First-principles data

wurtzite ZnO (space group P63mc), S on O's site next to a vacancy of Zn, charge -2, Cs symmetry, local vibrational mode: the 2nd highest of 4 found about its light atoms, in a phonon gap
functional: HSE06 at r2SCAN's lattice
remark: its lab check passed, but had no case like this
harmonic frequency: 345 1/cm

α-cristobalite SiO2(101) with 4.9 single silanols per nm², band of the antisymmetric C-H stretch of CH3 bonded to N (the higher in wavenumber of 2 such; 9 modes per cell) at the reacting site after the step Zn-O-H* + Hf(NMe2)4 → Zn-O-Hf(NMe2)3* + HNMe2 (earlier: ZnMe2 binds at O-H and loses Me as CH4, then H2O replaces the grafted group's Me with OH, releasing CH4), 1.6 nm² cell
functional: rev-vdW-DF2
remark: not checked against measurements; the product may have lower forms
out-of-plane IR intensity per cell: 57 km/mol

individual Ge atom on the (100) surface of Mo
functional: DFT-PBEsol
remark: the same calculation in r2SCAN+rVV10 missed its lab check on barriers
Ed (hopping, easiest direction): 1.756 eV
barrier for replacement of a surface-layer atom by the adatom (exchange process): 1.850 eV

adsorbate-free InAs(110), etch step CH3Cl(g) → CH3 (on 1 As) + Cl (on 1 In) (CH3Cl breaking its C-Cl bond), simulation cell of 1.57 nm²
functional: r2SCAN+rVV10
remark: not checked against measurements
activation energy from the adsorbed state: 0.54 eV
transition-state energy minus the sum of the isolated reactant energies: 0.00 eV
reverse activation barrier: 1.47 eV

hydroxylated monoclinic ZrO2 (-111) facet with 4.5 μ-OH groups per nm², C atom (in C2H6Ga; bonded to 3 H and Ga; one of 2 alike) of the adsorbed product of the step O-H* + GaMe3 → O-GaMe2* + CH4, θ = 0.75 nm⁻²
functional: r2SCAN+rVV10
remark: the product may have lower forms
smallest bonded C–H distance: 1.09 Å
longest C-H bond distance: 1.10 Å
bonded C–Ga distance: 1.97 Å
height z (z = 0 at the top heavy atom of the adsorbate-free surface): 1.6 Å

GaN(10-10), with one NH2 on each top Ga and one H on each top N, etch step *Ga + *NH2 + HF(g) + HF(g) → *Ga-F + HF(g) + NH3(g) (HF turning NH2 into NH3, with a second HF as the proton's relay), 0.99 nm² cell
functional: r2SCAN+rVV10
computed thin-slab energy gap before the reaction step, taking surface states into account: 2.56 eV
computed band gap Eg of the thin slab after reaction (surface states included, any gas-phase product removed): 2.56 eV

borophosphosilicate glass (BPSG) with 3 B and 2 P atoms per 14 Si atoms (Si28B6P4O75 cell), reaction P-O + H2S → P-SH + H-O of one molecule with one P-O bond, at a single 1.57 Å bond chosen to give a low transition state and a low product, with the attacked P bonded to 4 O and the departing O bonded to 1 P and 1 Si at 151° to the bond
functional: rev-vdW-DF2 on r2SCAN+rVV10 geometries
remark: not checked against measurements; the glass is a bond-switching model
energy of the pre-reaction complex relative to the gas-phase molecule and the bare glass: -0.27 eV

HfO2 with an interfacial layer of SiO2 on Si0.75Ge0.25(001) strained to match silicon, Si atom (bonded to 1 O at 1.63 Å, 1 C at 1.86 Å and 2 Ge at 2.37 Å; bonded to the added C; 0.4 Å into the Si0.75Ge0.25 from the Si0.75Ge0.25/SiO2 interface at the channel's lower face) at a Si dangling bond (backed by two Ge and one O) with added CH3 (charge 0; 1.1 Å into the amorphous SiO2 from the Si0.75Ge0.25/SiO2 interface at the channel's lower face) in a stack
functional: r2SCAN ΔSCF on HSE06 geometries
remark: atoms' shifts narrowly missed their lab check; one small model of the interface; the alloy is an ordered stand-in; the frozen core made Si's shifts 12% too large in test molecules
Si 2p core-level shift (CLS) referenced to the same atom in the defect-free cell: -0.09 eV